First-principles data

Task: estimate the SOGGA result for NiSn (space group P63/mmc) (on the lattice of PtSn).
Answer: density of states within about 0.2 eV of the Fermi level 0.687 states/eV per atom, mean Fermi velocity 5.616 10⁵ m/s and largest spin moment on one atom 0.000 μB

Q: What does BEEF-vdW give for RbTcF6 (space group Fm-3m, no. 225) (+2% biaxial strain in the (110) plane) (remark: doubtful: the average over energy may be far from the value at the Fermi level itself, and can even change the other way)?
A: The density of states within about 0.2 eV of the Fermi level is 2.076 states/eV per atom.

Q: What does HSE06 give for Ba2AuBi (space group Fm-3m, no. 225)?
A: The energy of formation is -0.97 eV/atom.

Q: What does PET-OMAD-S (machine-learned potential) give for LuScIn (space group P4/nmm, no. 129)?
A: The lowest optical phonon at the zone centre (negative if imaginary) is 46.19 cm⁻¹.

Task: estimate the r2SCAN result for Ba4Sn2SeS7 (space group P1, no. 1).
Answer: energy of formation -1.69 eV/atom

Q: What does PBEsol give for Ni8AgAu (space group P2/m, no. 10)?
A: The density of states within about 0.4 eV of the Fermi level is 1.393 states/eV per atom, the spin polarisation near the Fermi level is -64.19 %, the shear modulus (Hill average) is 76.16 GPa, the Young's modulus (Hill average) is 202.7 GPa, the highest zone-centre vibration of the computed cell is 305.3 cm⁻¹ and the largest spin moment on one atom is 0.693 μB.

Task: estimate the PBEsol result for Ga7NP3As3 (space group R3m, no. 160).
Answer: energy of formation -0.26 eV/atom

Q: What does PET-OMAD-S (machine-learned potential) give for antiperovskite Ca3SnO (space group Pm-3m, no. 221)?
A: The bulk modulus is 59 GPa.

Q: What does r2SCAN give for LaPtNiGa (space group R3m, no. 160)?
A: The resistivity from phonons at 300 K (in the basal plane) is 20.41 μΩ cm, the resistivity from phonons at 300 K (along c) is 48.05 μΩ cm, the electron-phonon coupling constant λ is 0.619 and the electrons' mean free path at 300 K is 4.866 nm.

Q: What does PET-MAD-S 1.6+D3(BJ) (machine-learned potential) give for GaVO4 (space group Cmcm, no. 63)?
A: The lowest optical phonon at the zone centre (negative if imaginary) is 151.7 cm⁻¹.

Q: What does PET-MAD-S 1.6 (machine-learned potential) give for MgAg2GeSe4 (space group I-4, no. 82) (+0.8% uniaxial strain along [100]) (remark: without LO-TO splitting)?
A: The top optical phonon is 284 cm-1.

Task: estimate the r2SCAN result for CdAlBiTe (space group R3m, no. 160).
Answer: hole mass (harmonic mean over directions) 0.063 m_e, shear modulus (Hill average) 19.89 GPa, Young's modulus (Hill average) 51.57 GPa, elastic constant C11 71.52 GPa and elastic constant C12 28.07 GPa

Q: What does PBEsol give for HfMoGe (space group Pnma) (+4.5% biaxial strain in the (100) plane)?
A: The volume is 17.6 Å³/atom.

Task: estimate the PBEsol result for Cu2TaNbO6 (space group C2/m).
Answer: transverse speed of sound in a polycrystal 2.000 km/s and elastic Debye temperature 277.2 K

Q: What does r2SCAN give for Ta2WVC4 (space group Pmm2, no. 25)?
A: The energy of formation is -0.22 eV/atom.

Task: estimate the AM05 result for W8Al3C (space group P422, no. 89) (remark: doubtful: it includes the strain energy of another functional's geometry).
Answer: energy of formation 0.29 eV/atom

Task: estimate the MACE-MPA-0 (machine-learned potential) result for MgYAuGa (space group F-43m) (remark: without LO-TO splitting).
Answer: top optical phonon 188 cm-1

Q: What does GFN1-xTB (tight binding) give for β-Sn (space group I41/amd, no. 141) (+1% uniaxial strain along [001])?
A: The lowest optical phonon at the zone centre (negative if imaginary) is -56.63 cm⁻¹.

Task: estimate the HSE06 result for ScCu2NiB (space group P4/mmm, no. 123) (remark: without LO-TO splitting).
Answer: top optical phonon 626 cm-1

Q: What does HSE06 give for AgCu2SbTe4 (space group I-42m, no. 121) (+0.75% biaxial strain in the (110) plane)?
A: The energy relative to the unstrained cell is 0.882 meV/atom and the mean in-plane stress, positive in tension is 0.626 GPa.

Task: estimate the DD-r²SCANH result for AgAuPbO2 (space group C2/c).
Answer: computed band gap 1.90 eV

Q: What does r2SCAN give for Hf2N2Se (space group P63/mmc, no. 194) (remark: without LO-TO splitting)?
A: The top optical phonon is 645 cm-1.

Task: estimate the HISS result for fluorite CdF2 (space group Fm-3m).
Answer: computed band gap 6.38 eV
As measured, CdF2 (Fm-3m) has a band gap of 8.0 eV (cubic fluorite).

Q: What does HSE06 give for Hf2RuCu (space group Fm-3m, no. 225) (+0.8% uniaxial strain along [110])?
A: The computed band gap is 0.00 eV.

Task: estimate the M05-2X result for Be3ZnSe4 (space group P-43m, no. 215) (+1% biaxial strain in the (110) plane).
Answer: computed band gap 5.64 eV

Task: estimate the PBEsol result for MgLaCu (space group P4/nmm).
Answer: lowest optical phonon at the zone centre (negative if imaginary) 68.05 cm⁻¹, resistivity from phonons at 300 K (in the basal plane) 50.76 μΩ cm, resistivity from phonons at 300 K (along c) 140.8 μΩ cm, electron-phonon coupling constant λ 0.764 and electrons' mean free path at 300 K 2.545 nm

Task: estimate the r²SCAN+rVV10 result for CaPdCoP2 (space group F222, no. 22).
Answer: volume 15.3 Å³/atom

Task: estimate the PBEsol result for NiAs-type CrTe (space group P63/mmc, no. 194) (remark: doubtful).
Answer: mean Fermi velocity 3.654 10⁵ m/s

Task: estimate the r2SCAN result for Mg5S3SeTe (space group Imm2, no. 44) (+6.75% shear strain between [100] and [010]).
Answer: mean distance to the nearest neighbour 2.514 Å, shortest distance from Te to its first shell of neighbours 2.736 Å and longest distance from Te to its first shell of neighbours 2.736 Å

Q: What does rVV10 give for BiGaO2S (space group P4mm, no. 99)?
A: The bulk modulus is 95 GPa.

Q: What does HSE06 give for CsScTe2 (space group R3m, no. 160)?
A: The computed smallest direct gap is 2.059 eV.

Task: estimate the PET-OMat-S (machine-learned potential) result for GaAl6As7 (space group R3m, no. 160).
Answer: shear modulus (Hill average) 39.55 GPa, Young's modulus (Hill average) 98.85 GPa, elastic constant C11 125.6 GPa, elastic constant C12 40.28 GPa, elastic constant C13 31.70 GPa and elastic constant C33 133.6 GPa